Simulation summary

Crystal & Space group & Case & Method & Result \\
\hline
Sn$_{2}$Pd$_{2}$La(100) surface & C2/m, No. 12 & 8.4 Å slab & r2SCAN & mean NN distance 2.767 Å; vertical distance between the film's topmost and bottommost nuclei 7.220 Å; shortest nearest-neighbor distance 2.605 Å \\
Hf2In5 & - & (100) film, about 10 Å thick, with Mg for the outermost In & PBEsol & mean NN distance 2.960 Å; out-of-plane distance between the outermost atoms 9.478 Å; separation between a replacement atom and the closest atom in the rest of the thin film 2.847 Å \\
MoWTa$_{2}$C$_{4}$(11$\bar{2}$0) surface & P3m1, No. 156 & 5.9 Å slab & r2SCAN & mean NN distance 2.088 Å; vertical distance between the film's topmost and bottommost nuclei 4.390 Å; shortest nearest-neighbor distance 2.009 Å \\
InRhY(10$\bar{1}$0) surface & P$\bar{6}$2m, No. 189 & 12.8 Å slab & r2SCAN & mean NN distance 2.802 Å; vertical distance between the film's topmost and bottommost nuclei 11.26 Å; shortest nearest-neighbor distance 2.731 Å \\
ZnNiPd$_{2}$Sc$_{4}$(11$\bar{2}$0) surface & R$\bar{3}$m, No. 166 & 11.5 Å slab & r2SCAN & mean NN distance 2.694 Å; vertical distance between the film's topmost and bottommost nuclei 9.428 Å; shortest nearest-neighbor distance 2.563 Å \\
In$_{2}$S$_{3}$ & Cm, No. 8 & 2D sheet, 3-layer stack & HSE06+D3 & mean NN distance 2.494 Å; out-of-plane distance between the outermost atoms 24.49 Å; mean layer spacing 9.221 Å \\
Ag$_{8}$Y$_{3}$(100) surface & C2/m, No. 12 & 9.1 Å slab & r2SCAN & mean NN distance 2.897 Å; vertical distance between the film's topmost and bottommost nuclei 8.598 Å; shortest nearest-neighbor distance 2.822 Å \\
VTaB$_{4}$(11$\bar{2}$0) surface & P6/mmm, No. 191 & 7.6 Å slab & r2SCAN & mean NN distance 1.937 Å; vertical distance between the film's topmost and bottommost nuclei 6.119 Å; shortest nearest-neighbor distance 1.710 Å \\
MnPd8 & I4/mmm & (110) surface, 11.6 Å film & PBEsol & mean NN distance 2.685 Å; vertical distance between the film's topmost and bottommost nuclei 9.552 Å; shortest nearest-neighbor distance 2.665 Å \\
ScGeTe(100) surface & P4/nmm, No. 129 & 17.2 Å slab & r2SCAN & mean NN distance 2.802 Å; vertical distance between the film's topmost and bottommost nuclei 16.25 Å; shortest nearest-neighbor distance 2.514 Å \\
Hf4SnGe & P4/mcc & (101) surface, 8.4 Å film & r2SCAN & mean NN distance 2.792 Å; vertical distance between the film's topmost and bottommost nuclei 7.262 Å; shortest nearest-neighbor distance 2.630 Å \\
Zr3RuRh2 & P-3m1 & (10-10) surface, 15.9 Å film & r2SCAN & mean NN distance 2.724 Å; vertical distance between the film's topmost and bottommost nuclei 14.56 Å; shortest nearest-neighbor distance 2.570 Å \\